Calculated properties

1. Mo₄Se₇Te (P3m1), Va_Se× (site 3 of 7), 36-atom cell: PBE+D3(BJ) average outward movement of the atoms coordinating the defect site -0.011 Å, largest displacement of a host atom 0.062 Å
2. WMoSeTe₃ (P3m1), W_Se×, 24-atom cell: rev-vdW-DF2 average outward movement of the atoms coordinating the defect site -0.170 Å, largest displacement of a host atom 0.172 Å
3. Ga₂PAs (Cm), Va_As× (site 2 of 2), 32-atom cell: r2SCAN average outward movement of the atoms coordinating the defect site -0.179 Å, largest displacement of a host atom 0.546 Å
4. FePd (P63/mmc), neutral Fe vacancy, 36-atom cell: PBEsol average outward movement of the atoms coordinating the defect site 0.000 Å, largest displacement of a host atom 0.065 Å
5. alpha-Ge₃N₄, Va_N× (site 4 of 4), 28-atom cell: PBEsol average outward movement of the atoms coordinating the defect site -0.092 Å, largest displacement of a host atom 0.092 Å
6. Mo₃WS₅Se₃ (P3m1), W_Mo× (site 3 of 3), 36-atom cell: PBE+D3(BJ) average outward movement of the atoms coordinating the defect site 0.002 Å, largest displacement of a host atom 0.005 Å
7. NaSrIn₃P₄ (P4̄3m), P_In×, 36-atom cell: PBE average outward movement of the atoms coordinating the defect site -0.250 Å, largest displacement of a host atom 0.252 Å
8. TaAlB₄ (Pmmm), Va_B× (site 2 of 2), 24-atom cell: PBE average outward movement of the atoms coordinating the defect site 0.054 Å, largest displacement of a host atom 0.160 Å
9. CoNiAl₂ (P4/mmm), Va_Ni×, 32-atom cell: PBE average outward movement of the atoms coordinating the defect site -0.051 Å, largest displacement of a host atom 0.051 Å
10. Re₃MoO₁₂ (P4/mmm), Va_O× (site 1 of 4), 32-atom cell: r2SCAN average outward movement of the atoms coordinating the defect site 0.186 Å, largest displacement of a host atom 0.204 Å
11. MoSi2-type Ti₂Zn (I4/mmm), Va_Zn×, 27-atom cell: PBE average outward movement of the atoms coordinating the defect site -0.010 Å, largest displacement of a host atom 0.082 Å
12. MgLaGa (P31m), neutral La vacancy, 27-atom cell: PBEsol average outward movement of the atoms coordinating the defect site -0.021 Å, largest displacement of a host atom 0.162 Å
13. SiGe (P3m1), neutral Si vacancy (site 1 of 6), 48-atom cell: LDA average outward movement of the atoms coordinating the defect site -0.167 Å, largest displacement of a host atom 0.381 Å
14. InAl₄Sb₅ (Cm), Va_Al× (site 4 of 4), 30-atom cell: PBEsol average outward movement of the atoms coordinating the defect site -0.505 Å, largest displacement of a host atom 2.011 Å
15. D022 ZrAl₃ (I4/mmm), Va_Zr×, 36-atom cell: PBE average outward movement of the atoms coordinating the defect site -0.053 Å, largest displacement of a host atom 0.243 Å
16. rutile-type CaBr₂, Va_Br×, 24-atom cell: r2SCAN average outward movement of the atoms coordinating the defect site -0.119 Å, largest displacement of a host atom 0.126 Å
17. GeSi₂N₄ (Pm), Va_Ge× (site 1 of 2), 28-atom cell: PBE average outward movement of the atoms coordinating the defect site 0.025 Å, largest displacement of a host atom 0.137 Å
18. SnPt₂S₆ (P3̄m1), S_Sn×, 36-atom cell: PBE+D3(BJ) average outward movement of the atoms coordinating the defect site -0.094 Å, largest displacement of a host atom 0.095 Å
19. SnSi₅C₆ (P3m1), Si_Sn×, 48-atom cell: PBEsol average outward movement of the atoms coordinating the defect site -0.189 Å, largest displacement of a host atom 0.233 Å
20. Y2AuCuSb4 (P-4m2), neutral Cu-on-Y antisite, 32-atom cell: PBEsol average outward movement of the atoms coordinating the defect site -0.006 Å, largest displacement of a host atom 0.232 Å
21. Ga₂AlAs₃ (Cm), Va_Ga× (site 1 of 2), under -1.6% of biaxial strain in the (10-10) plane ({211} on the underlying cubic axes), 24-atom cell: PBE average outward movement of the atoms coordinating the defect site -0.202 Å, largest displacement of a host atom 0.304 Å
22. Na₂Be₃S₄ (P6̄m2), Va_Na× (12-fold site), 27-atom cell: PBEsol average outward movement of the atoms coordinating the defect site -0.018 Å, largest displacement of a host atom 0.087 Å
23. LaAl2Ge2 (P-3m1), neutral Ge-on-Al antisite, under -1.5% of biaxial strain in the (0001) plane, 45-atom cell: PBEsol average outward movement of the atoms coordinating the defect site 0.024 Å, largest displacement of a host atom 0.092 Å
24. Cd₂SnGeO₆ (R3), Va_Sn×, 40-atom cell: r2SCAN average outward movement of the atoms coordinating the defect site 0.129 Å, largest displacement of a host atom 0.863 Å
25. In₄GaP₂As₃ (Cm), Va_In× (site 4 of 4), 30-atom cell: PBEsol average outward movement of the atoms coordinating the defect site -0.285 Å, largest displacement of a host atom 0.493 Å
26. GaAlO3 (R32), neutral Ga-on-Al antisite, 40-atom cell: PBE average outward movement of the atoms coordinating the defect site 0.055 Å, largest displacement of a host atom 0.071 Å
27. spinel FeCr₂S₄ (Fd3̄m), Va_Cr×, 28-atom cell: r2SCAN average outward movement of the atoms coordinating the defect site 0.092 Å, largest displacement of a host atom 0.142 Å
28. WMoC₂ (Pmm2), Va_C× (next to 4 Mo and 2 W), 32-atom cell: PBEsol average outward movement of the atoms coordinating the defect site 0.017 Å, largest displacement of a host atom 0.028 Å
29. Hf₃ZrO₈ (I4̄2m), Va_Hf× (site 1 of 2), 24-atom cell: PBEsol average outward movement of the atoms coordinating the defect site 0.280 Å, largest displacement of a host atom 0.370 Å
30. cubic PdSe₂, Va_Se×, 24-atom cell: r2SCAN average outward movement of the atoms coordinating the defect site 0.019 Å, largest displacement of a host atom 0.143 Å
31. TiMoS₂Se₂ (P6̄m2), S_Mo×, 24-atom cell: PBE+D3(BJ) average outward movement of the atoms coordinating the defect site 0.057 Å, largest displacement of a host atom 0.112 Å
32. Mo2S3Te (P3m1), neutral S-on-Mo antisite (next to 3 S and 3 Te), 24-atom cell: PBE+D3(BJ) average outward movement of the atoms coordinating the defect site 0.078 Å, largest displacement of a host atom 0.115 Å